{"compound": "GeBi2Te4/In2Se3-tet van der Waals heterostructure", "method": "r²SCAN+rVV10 with HSE06 band edges", "electron barrier from the lower sheet into the upper [eV]": -0.785}
{"compound": "ZnPS3/PbI2 van der Waals heterostructure", "method": "r²SCAN+rVV10 with HSE06 band edges", "electron barrier from the lower sheet into the upper [eV]": 0.981}
{"compound": "Bi2Te2Se/HfNI van der Waals heterostructure", "method": "r²SCAN+rVV10 with HSE06 band edges", "remark": "unreliable, as it has next to no gap", "electron barrier from the lower sheet into the upper [eV]": -1.199}
{"compound": "ZrNCl/BiClTe van der Waals heterostructure", "method": "r²SCAN+rVV10 with HSE06 band edges", "electron barrier from the lower sheet into the upper [eV]": -0.002}
{"compound": "TiNBr/Bi2Te2Se van der Waals heterostructure", "method": "r²SCAN+rVV10 with HSE06 band edges", "remark": "unreliable, as it has next to no gap", "electron barrier from the lower sheet into the upper [eV]": -0.243}
{"compound": "HfS2/GeBi2Te4 van der Waals heterostructure", "method": "r²SCAN+rVV10 with HSE06 band edges", "electron barrier from the lower sheet into the upper [eV]": 0.013}
{"compound": "ZrNBr on BiClTe", "method": "r²SCAN+rVV10 with HSE06 band edges", "electron barrier from the lower sheet into the upper [eV]": 0.099}
{"compound": "WSe2/PbBi2Te4 van der Waals heterostructure", "method": "r²SCAN+rVV10 with HSE06 band edges", "electron barrier from the lower sheet into the upper [eV]": 1.540}
{"compound": "PbI2/MoxW1−xS2 (x = 0.75) van der Waals heterostructure", "method": "r²SCAN+rVV10 with HSE06 band edges", "electron barrier from the lower sheet into the upper [eV]": -0.240}
{"compound": "In2Se3-oct/PbI2 van der Waals heterostructure", "method": "r²SCAN+rVV10 with HSE06 band edges", "electron barrier from the lower sheet into the upper [eV]": -1.026}
{"compound": "CdPSe3/BiTeBr van der Waals heterostructure", "method": "r²SCAN+rVV10 with HSE06 band edges", "electron barrier from the lower sheet into the upper [eV]": 1.826}
{"compound": "PbI2 on ZrNBr", "method": "r²SCAN+rVV10 with HSE06 band edges", "electron barrier from the lower sheet into the upper [eV]": 0.106}